First-principles data

crystal, symmetry, method, bulk modulus [GPa]
SnZn2La2, "Immm, #71", DFT (PBEsol), 62
CdScAsS, R3m, DFT (PBEsol), 57
MgCd3Te3Se, R3m, PET-OMAD-S (machine-learned potential), 40
Cd2Au2YMg, "P-3m1, #164", hybrid DFT (HSE06), 76
Mo3Ta3Sb2, "R32, #155", PET-OMat-S (machine-learned potential), 192
SrPd2SiP, I4mm, hybrid DFT (HSE06), 110
SnZr2S5Te, "P1, #1", PET-MAD-S 1.6+D3(BJ) (machine-learned potential), 31
MgNa2KH5, "Immm, #71", PET-OMat-S (machine-learned potential), 25
ZnCdHg2Te4, "I-4, #82", DFT (PBEsol), 44
Mo3TaSe7Te, "P3m1, #156", HSE06+D3(BJ), 67
Pt2Co3Cu, "P2/m, #10", PET-OMat-S (machine-learned potential), 179
Sr3LaFe4C4, I4mm, MACE-MPA-0 (machine-learned potential), 62